GGA-PBE predicts that Sn2SiGeO8 (Immm) has a mean electron effective mass of 0.23 m_e.

rSCAN predicts that MgGeCSe (No. 25) has a mean electron effective mass of 0.35 m_e.

DFT-LDA predicts that Sc2InAl2N5 (No. 12) has a mean electron effective mass of 0.55 m_e.

GGA-PBE predicts that Y2InGaAl2N6 (No. 1) has a mean electron effective mass of 0.37 m_e.

GLLB-SC predicts that a two-dimensional (2D) nanosheet of orthorhombic silicon diphosphide (No. 55) (N = 2 layers) has a mean electron effective mass of 0.26 m_e.

PBE+D3(BJ) gives Bi4TeS3Se2 (No. 10) a mean electron effective mass of 0.16 m_e.

GGA-PBE predicts that Zn2AsI (P3m1) has a mean electron effective mass of 0.13 m_e.

GGA-PBEsol predicts that Sr2PbHfO6 (No. 225) has a mean electron effective mass of 0.32 m_e.

GGA-PBE gives MgZn3Si4N8 (No. 1) a mean electron effective mass of 0.33 m_e.

PW91 gives Cd4Mg3ZnSe3Te5 (No. 6) a mean electron effective mass of 0.11 m_e.

r²SCAN predicts that ZrSi2N4 (P21/m) (remark: doubtful) has a mean electron effective mass of 1.74 m_e.

rev-vdW-DF2 gives a two-dimensional (2D) nanosheet of Ge4SSeTe2 (No. 6) (N = 2 layers) (remark: doubtful) a mean electron effective mass of 2.50 m_e.

GGA-PBEsol gives Hf3SnGe2Si2O16 (P1) a mean electron effective mass of 1.23 m_e.

RPBE predicts that Zn4S3Te (No. 156) has a mean electron effective mass of 0.16 m_e.

GGA-PBEsol predicts that MgCdZn2Sn2O8 (C2/m) has a mean electron effective mass of 0.19 m_e.

GGA-PBEsol gives B6AsN5 (No. 157) a mean electron effective mass of 0.39 m_e.

In the lab, InS (orthorhombic, Pnnm) shows an electron mass of 0.4 m_e. r²SCAN+D4 gives indium monosulfide (No. 12) a mean electron effective mass of 0.35 m_e.

GGA-PBE predicts that Ge2SnSiO8 (No. 1) has a mean electron effective mass of 0.63 m_e.

r²SCAN predicts that Ca4HfZr3S12 (Pm) has a mean electron effective mass of 0.54 m_e.

GGA-PBEsol predicts that Cs2NaGaCl6 (R-3m) has a mean electron effective mass of 0.73 m_e.

rVV10 predicts that Mg2GeSiN4 (Pc) has a mean electron effective mass of 0.30 m_e.

revPBE gives NaLiSeS (No. 156) a mean electron effective mass of 0.36 m_e.

GGA-PBEsol predicts that La3YAl4O12 (No. 229) has a mean electron effective mass of 0.50 m_e.

GGA-PBEsol predicts that MgCdZnO3 (No. 11) has a mean electron effective mass of 0.20 m_e.

PBE+D3(BJ) gives a two-dimensional (2D) nanosheet of MoSSe (No. 6) (N = 2 layers) (remark: doubtful) a mean electron effective mass of 0.68 m_e.

PBEsol+D3(BJ) gives InGa2N3 (No. 8) a mean electron effective mass of 0.11 m_e.

r²SCAN+D3(BJ) gives Bi2InSbTe6 (Pm) (remark: doubtful) a mean electron effective mass of 0.22 m_e.

GGA-PBE predicts that VCoSi (No. 216) has a mean electron effective mass of 0.35 m_e.

GGA-PBE predicts that Al3InSbAs3 (No. 160) has a mean electron effective mass of 0.08 m_e.

PBE+D3 predicts that KAgBr2 (P-3m1) has a mean electron effective mass of 0.30 m_e.

DFT-LDA gives SnSi7C8 (No. 216) a mean electron effective mass of 0.38 m_e.

DFT-LDA gives MgZn2HgSe4 (No. 25) a mean electron effective mass of 0.08 m_e.